| Crystal | Symmetry | Case | Method | Remark | Result |
|---|---|---|---|---|---|
| otherwise H-covered Si(001)-2×1 | - | reaction Ge2H6(g) → GeH3* + GeH3* (dissociative adsorption; GeH3 goes to the Si atom and GeH3 to the C atom) at the two atoms of one dimer (bare Si and bare C), 2.36 nm² cell | HSE06-D3(BJ)//r²SCAN+rVV10 | not checked against measurements | E_ads before reaction (negative = bound) -0.60 eV; best-site reaction energy, separated reactants to product (best of the sites found) -2.59 eV |
| zinc-blende AlAs | F-43m | W on Al's site | HSE | spin-orbit coupling matters here, and is left out; less sure for a partly filled d or f shell | donor level (+/0) above Ev 1.34 eV; donor level (+/0) below Ec 0.75 eV; acceptor level (0/-) above Ev 1.92 eV; acceptor level (0/-) below Ec 0.17 eV |